Simulation summary

compound & space group & system & functional & remark & result \\
\hline
excess argon atom in a-Ta₄N₅ & - & averaged over cells, excluding ZPE & DFT (r2SCAN) & not checked against measurements; a most stable site has a host atom moved to another place, and a lower one may have been missed; a cell of the glass isn't fully settled; a learned potential made the glass & E_sol at the most favorable site per atom, from gaseous Ar 2.75 eV \\
N₂O* dissociation to N₂* + O* on CO/Ir(111) with 7.8 CO species/nm² & - & supercell area of 1.03 nm² & rev-vdW-DF2 & not checked against measurements; the layer rearranges into a higher form than its reference, and a lower one may exist & reaction energy at infinite separation of the adsorbed species -2.03 eV \\
TiSi & Pnma & dissolved Zr, rich limits set by the pure elements or spontaneous vacancies, ignoring other compounds & PBEsol on r2SCAN geometries & the same calculation in r2SCAN missed its lab check & equilibrium activation energy Q for diffusion via Ti vacancies in the Ti-rich limit, measured from its lowest-energy site 6.92 eV; equilibrium Ea for Ti-vacancy-assisted diffusion from the ground-state site, Si-rich 5.21 eV \\
an O vacancy near the interface of orthorhombic Hf0.5Zr0.5O2(100) on amorphous Al2O3 & - & 1.3 Å into the amorphous Al2O3 from interface 1, total charge 0, reaction: the O vacancy + H2 → 2 H on its cations & r2SCAN+rVV10 & one path at one site in one model; the H2 is bound to the site; the reactants have a lower arrangement; not checked against measurements & barrier for the forward reaction 0.11 eV; energy change of the reaction (products minus reactants) -2.05 eV \\
clean ruthenium (0001) surface & - & ordered monolayer of the phosphonic acid C12H27O3P (R-PO(OH)2 → RPO3H* + ½ H2, R = dodecyl) & optB88-vdW on rev-vdW-DF2 geometries & this kind of calculation missed its lab check & energetically most favorable coverage on a per-molecule basis (out of 3.17, 3.97 and 4.54) 4.54 molecules/nm² \\
c-elemental silicon & - & vanadium in an interstitial position paired with a substitutional Au impurity, charge +1, spin 1/2, about C2v symmetry, nucleus: Au with 4 Si at 2.40 to 2.46 Å and 1 V at 2.75 Å, part of the defect, 2.75 Å from the atom with the most spin & DD-PBE0 on HSE06 geometries & the ground state is unsure; may be spin-contaminated & ∫(ρ↑ − ρ↓) dV over the atom's Voronoi cell -0.218 electrons \\
amorphous phase of In-Ga-Zn-O with 1:2:1 cation stoichiometry & - & Ga atom (bonded to 4 O; 2.98 Å from the defect) at interstitial H (charge -1; as H on metal; nearest metals Zn at 1.6 Å, Ga at 1.9 Å, Ga at 3.0 Å, Ga at 3.1 Å and Ga at 3.2 Å) & DFT (r2SCAN) & not checked against measurements; a learned potential made the glass; usually not the lowest form at this charge; without the cell's charged background, about 0.2 eV higher per unit of positive charge; with the core hole its sign may differ & initial-state chemical shift of the Ga 1s binding energy from its mean in the defect-free film -0.04 eV; change in the atom's initial-state Ga 1s binding energy on introducing the defect 0.05 eV \\
amorphous In-Ga-Zn oxide (In:Ga:Zn = 3:2:1) & - & O atom (bonded to 3 In and 1 Ga; 2.84 Å from the defect) at an O vacancy holding two H (charge 0; as two H on metals; the missing O was bonded to 3 In and 1 Ga; nearest metals In at 2.1 Å, Ga at 2.2 Å, In at 2.4 Å, In at 2.4 Å and Ga at 3.7 Å) & HSE06 on r2SCAN geometries & such values missed their lab check; a learned potential made the glass; the sign means little, as η is near 1 & ¹⁷O C_Q -2.00 MHz \\
interstitial O near the interface of SiO2 on the polar faces of 4H-SiC & - & 0.3 Å into the 4H-SiC from interface 1, the Si face, (0001), of 4H-SiC against SiO2, bonded to 1 C + 1 Si at charge 0, bonded to 2 Si at charge -2, Fermi level at the VBM of 4H-SiC, against O2 molecules & hybrid DFT (HSE06) & one site in one model; the defect moves or rebonds away from this site; its depth differs with its charge; not checked against measurements & E^f (q = -2) 4.06 eV \\
Si₄₄O₆₆ model of amorphous SiOₓ with x = 1.5 & - & one N2 molecule, at the minimum-energy site of one simulation cell, centre 3.11 Å from the closest atom of the guest-free glass, closest contact N···O = 3.08 Å & rev-vdW-DF2 on r2SCAN+rVV10 geometries & not checked against measurements; the glass is a bond-switching model & solution energy (relative to the free gas, negative if bound) -0.25 eV \\
initially bare Pd(111), after adsorbing 3.8 Cl per nm² & - & 0.79 nm² cell & r2SCAN+rVV10 & from a provisional projection; its electronic state is in doubt; r2SCAN+rVV10's magnetism here may be an artefact & initial-state average ICOHP of the back bonds to Pd left unbroken, for surface Pd that gains 1 added Cl neighbours -0.91 eV; post-modification mean ICOHP of surviving Pd-Pd back bonds at surface Pd bonded to 1 added Cl -0.85 eV \\
AlSc & Pm3̄m & Na dopant on an Al site, chemical potentials bounded by the elemental phases or spontaneous vacancy formation, competing compounds not considered & optB86b-vdW on r2SCAN geometries & not checked against measurements & solution energy of Na under Sc-rich conditions, relative to bulk Na 0.86 eV; solution energy of Na under Al-rich conditions, relative to bulk Na 1.81 eV \\
4H-carborundum & - & Mg–C defect pair (Mg_{Si}–C_{Si}), Si_k–Si_k site pair, M(q = -1) = 1 μ_B, M(q = -2) = 0 μ_B & DFT (r2SCAN) & - & mass-weighted displacement ΔQ between charge states -1 and -2 0.72 amu^½ Å; maximum ionic displacement between the -1 and -2 charge states 0.07 angstrom \\
shorted metal-ferroelectric-metal structure of Pca2_1 Hf₀.₅Zr₀.₅O₂(001) with Ti-terminated TiN(111) as top and bottom electrodes & - & 8 cation planes thick, ordered alloy, rock-salt TiN strained to fit the film, abrupt single-domain model, polarization counted from cubic fluorite, with 1/2 H added for each outermost cation at its top interface, at the top electrode & RPBE on r2SCAN+rVV10 geometries & the same calculation in r2SCAN+rVV10 missed its lab check; includes any change in the interface's bonding & ΔφBn on switching P from pointing toward the electrode to pointing away from it -0.44 eV \\
ZnO (space group P6_3mc) doped with 8.8×10²⁰ cm⁻³ of Ce replacing 2.08% of the Zn atoms & - & periodic charge-neutral dopants, lattice of the undoped crystal from r2SCAN, site point group m, no spin-orbit coupling & LAK on r2SCAN geometries & not checked against measurements; another form is close in energy, and other methods may prefer it; the relaxation didn't fully converge & M_rms·V_cell for dopant scattering of electrons (q = 0.60 Å⁻¹, states 1.05 eV from Ec) 43 eV Å³ \\
amorphous SiO2 with 4.1 F per nm² & - & ligand transfer F* + CCl4 → Cl* + CFCl3, which hands Cl to a top Si atom (originally bonded to 3 O and 1 F), 1.45 nm² cell & r2SCAN+rVV10 & this method missed its lab check on barriers; a higher saddle may lie on the way; one patch of a glass that a learned potential made; the saddle covers only part of the step; the saddle may be that of another motion; the surface is metastable, as it has a lower form & activation energy from the adsorbed state 2.28 eV; transition-state energy relative to the separated reactants 1.78 eV; ETS − E_products(ads) 1.70 eV; overall barrier including desorption (largest rise from any state to a later one) 2.28 eV \\